Simulation summary

When a 3R-RhCuO2(10-10) slab (5.4 Å film) is calculated with GGA-PBE, the surface energy σ is 1.44 J m⁻². We ran WC on a hexagonal close-packed elemental ruthenium(0001) slab (12.9 Å film) (remark: doubtful: it includes the strain energy of another functional's geometry) and found that its surface energy σ is 2.97 J m⁻².